Calculated properties

crystal	space group	case	theory	remark	result
orthorhombic Al-Ti compound Al2Ti	Cmmm	interstitial Ti, with the a axis shorter than b	RPBE + transition-state theory with r2SCAN vibrations	the same calculation in r2SCAN missed its lab check on diffusion in compounds; a lower path may exist	lg D of the migrating defect in the [010] direction (b axis), D in cm² s⁻¹, 300 °C -18.9
orthorhombic yttrium silicide YSi	Cmcm	V_Y-V_Si divacancy	RPBE + transition-state theory with r2SCAN vibrations	the same calculation in r2SCAN missed its lab check on diffusion in compounds; a lower path may exist	log₁₀ of the defect's own diffusivity parallel to a (cm²/s, not multiplied by defect concentration) at 300 °C -16.5
extra Si atom adsorbed on the terminating Si/Ta layer of CuAl2-type Ta2Si(101)	-	ideal cut, lowest-energy termination	RPBE + transition-state theory with r2SCAN vibrations	the same calculation in r2SCAN missed its lab check on pure metals' adatoms; this ideal face wouldn't be stable in equilibrium; the path runs obliquely to this direction	log10 of the single-defect diffusivity transverse to [-1-11] in cm² s⁻¹ at 300 °C -18.7
Al adatom on Al/Cu-terminated D513 Cu2Al3(10-10)	-	ideal cut, lowest-energy termination	r2SCAN + transition-state theory with r2SCAN vibrations	this method missed its lab check on pure metals' adatoms; this ideal face wouldn't be stable in equilibrium	log10 of the single-defect diffusivity transverse to [010] in cm² s⁻¹ at 300 °C -8.0
tetragonal Al-Zr compound Al3Zr	I4/mmm	interstitial Zr, D023 structure	RPBE + transition-state theory with r2SCAN vibrations	the same calculation in r2SCAN missed its lab check on diffusion in compounds; its lowest form is Zr on Al's site plus Al interstitial; a lower path may exist	log10(D_defect,c / cm² s⁻¹) at 300 °C -34.6
hexagonal Al-W compound Al5W	P6322	Al vacancy	PBEsol + transition-state theory with r2SCAN vibrations	the same calculation in r2SCAN missed its lab check on diffusion in compounds	log10 D_defect (cm²/s) at 300 °C, in-plane (⊥ c) -7.2
CaSi	Cmcm	interstitial Ca	r2SCAN + transition-state theory with r2SCAN vibrations	this method missed its lab check on diffusion in compounds; uses lower magnetic states in which it wasn't relaxed	log10(D_defect,c / cm² s⁻¹) at 300 °C -12.3
Al vacancy on the Al/Sc-terminated (211) surface of L1_2 Al3Sc	-	ideal cut, lowest-energy termination	RPBE + transition-state theory with r2SCAN vibrations	the same calculation in r2SCAN missed its lab check on pure metals' adatoms; a lower path may exist	log10 of the single-defect diffusivity transverse to [01-1] in cm² s⁻¹ at 300 °C -19.2; log10 [δ_sD_s (cm³/s)] across [01-1], 100 °C, stoichiometric compound -46.8; log10 [δ_sD_s (cm³/s)] across [01-1], 300 °C, stoichiometric compound -33.2; log10 [δ_sD_s (cm³/s)] across [01-1], 400 °C, stoichiometric compound -29.4
Al vacancy on the Al/Lu-terminated (100) surface of L1_2 Al3Lu	-	ideal cut, lowest-energy termination	RPBE + transition-state theory with r2SCAN vibrations	the same calculation in r2SCAN missed its lab check on pure metals' adatoms	log10 of the surface-defect hopping diffusivity in cm²/s at 300 °C -21.1; log10(δD_s / cm³ s⁻¹) at 100 °C, stoichiometric crystal -54.1; log10(δD_s / cm³ s⁻¹) at 300 °C, stoichiometric crystal -37.9; log10(δD_s / cm³ s⁻¹) at 400 °C, stoichiometric crystal -33.4
orthorhombic zirconium silicide ZrSi2	Cmcm	V_Zr-V_Si divacancy	r2SCAN + transition-state theory with r2SCAN vibrations	this method missed its lab check on diffusion in compounds; a lower path may exist	log₁₀ of the defect's own diffusivity parallel to a (cm²/s, not multiplied by defect concentration) at 300 °C -21.8
Ni(ads) on the MnP-type NiSi(101) surface (Si termination)	-	top atoms shifted to the lowest form found in the cut's own cell	RPBE + transition-state theory with r2SCAN vibrations	the same calculation in r2SCAN missed its lab check on pure metals' adatoms; may depend on the cell's size; this form of the face wouldn't be stable in equilibrium	log10 of the single-defect diffusivity transverse to [010] in cm² s⁻¹ at 300 °C -11.9
hexagonal niobium silicide NbSi2	P6222	Nb vacancy	RPBE + transition-state theory with r2SCAN vibrations	the same calculation in r2SCAN missed its lab check on diffusion in compounds; a lower path may exist	log10(D_defect,c / cm² s⁻¹) at 300 °C -39.7
monoclinic Cu-Al compound CuAl	C2/m	copper-on-aluminum-site plus aluminum monovacancy pair, cell with β = 125°	r2SCAN + transition-state theory with r2SCAN vibrations	this method missed its lab check on diffusion in compounds; its lowest form is Cu vacancy plus 2 × Cu on Al's site; a lower path may exist	lg D of the migrating defect in the [010] direction (b axis), D in cm² s⁻¹, 300 °C -12.3
rhombohedral Al-Mo compound Al5Mo	R-3c	interstitial Mo	PBEsol + transition-state theory with r2SCAN vibrations	the same calculation in r2SCAN missed its lab check on diffusion in compounds; its lowest form is Mo on Al's site plus Al interstitial; a lower path may exist	log10(D_defect,c / cm² s⁻¹) at 300 °C -9.2
Ni vacancy on Ni/Si-terminated fluorite NiSi2(331)	-	ideal cut, lowest-energy termination	PBEsol + transition-state theory with r2SCAN vibrations	the same calculation in r2SCAN missed its lab check on pure metals' adatoms; its lowest form is Si vacancy plus Si on Ni's site; a lower path may exist; this ideal face wouldn't be stable in equilibrium	log10[Dd (cm²/s)] along [-110] at T = 300 °C -13.9
the Pt adatom on Al/Pt-terminated fluorite PtAl2(110)	-	ideal cut	PBEsol + transition-state theory with r2SCAN vibrations	the same calculation in r2SCAN missed its lab check on pure metals' adatoms; this ideal face wouldn't be stable in equilibrium	log10[Dd (cm²/s)] along [-110] at T = 300 °C -19.9
hexagonal titanium silicide Ti5Si3	P63/mcm	titanium-on-silicon-site plus silicon monovacancy pair	r2SCAN + transition-state theory with r2SCAN vibrations	this method missed its lab check on diffusion in compounds; uses lower magnetic states in which it wasn't relaxed	log10(D_defect,c / cm² s⁻¹) at 300 °C -21.9
the Si vacancy on Si-terminated CsCl-type OsSi(111)	-	ideal cut, lowest-energy termination	RPBE + transition-state theory with r2SCAN vibrations	the same calculation in r2SCAN missed its lab check on pure metals' adatoms; this ideal face wouldn't be stable in equilibrium	log10 of the surface-defect hopping diffusivity in cm²/s at 300 °C -5.1; log10(δD_s / cm³ s⁻¹) at 100 °C, stoichiometric crystal -37.6; log10(δD_s / cm³ s⁻¹) at 300 °C, stoichiometric crystal -27.7; log10(δD_s / cm³ s⁻¹) at 400 °C, stoichiometric crystal -25.0
the W adatom on bcc W(110)	-	ideal cut	RPBE + transition-state theory with r2SCAN vibrations	the same calculation in r2SCAN missed its lab check	log10[Dd (cm²/s)] along [001] at T = 300 °C -11.0; log10 of the surface mass-transport diffusivity δD (cm³/s) at 100 °C along [001] -37.9; log10 of the surface mass-transport diffusivity δD (cm³/s) at 300 °C along [001] -28.3; log10 of the surface mass-transport diffusivity δD (cm³/s) at 400 °C along [001] -25.6
single nickel atom adsorbed on the Al/Ni-terminated (110) face of NiAl in the CsCl structure	-	ideal cut	PBEsol + transition-state theory with r2SCAN vibrations	the same calculation in r2SCAN missed its lab check on pure metals' adatoms	log10[Dd (cm²/s)] along [001] at T = 300 °C -7.1; log10 of the surface diffusion coefficient for mass transport times layer thickness, δD_s in cm³/s, at 100 °C along [001] for the stoichiometric crystal -37.8; log10 of the surface diffusion coefficient for mass transport times layer thickness, δD_s in cm³/s, at 300 °C along [001] for the stoichiometric crystal -28.2; log10 of the surface diffusion coefficient for mass transport times layer thickness, δD_s in cm³/s, at 400 °C along [001] for the stoichiometric crystal -25.5
trigonal Pt-Al compound Pt2Al3	P-3m1	Pt vacancy	RPBE + transition-state theory with r2SCAN vibrations	the same calculation in r2SCAN missed its lab check on diffusion in compounds	log10 D_defect (cm²/s) at 300 °C, in-plane (⊥ c) -22.6
the Cu adatom on fcc Cu(100)	-	ideal cut	PBEsol + transition-state theory with r2SCAN vibrations	the same calculation in r2SCAN missed its lab check	log10 of the surface-defect hopping diffusivity in cm²/s at 300 °C -7.7; log10 δD_s (cm³/s) at 100 °C -27.6; log10 δD_s (cm³/s) at 300 °C -21.3; log10 δD_s (cm³/s) at 400 °C -19.6
cubic molybdenum silicide Mo3Si	Pm-3n	Si vacancy	PBEsol + transition-state theory with r2SCAN vibrations	the same calculation in r2SCAN missed its lab check on diffusion in compounds; an unusually large prefactor, for which the harmonic approximation is untested	log₁₀ of the defect's own diffusivity (cm²/s, not multiplied by defect concentration) at 300 °C -37.5
Rh adatom on Rh-terminated Pnma Rh2Si(100)	-	ideal cut, lowest-energy termination	r2SCAN + transition-state theory with r2SCAN vibrations	this method missed its lab check on pure metals' adatoms; a lower path may exist	log10 of the single-defect diffusivity transverse to [010] in cm² s⁻¹ at 300 °C -14.8; log10 [δ_sD_s (cm³/s)] across [010], 100 °C, stoichiometric compound -36.4; log10 [δ_sD_s (cm³/s)] across [010], 300 °C, stoichiometric compound -26.9; log10 [δ_sD_s (cm³/s)] across [010], 400 °C, stoichiometric compound -24.2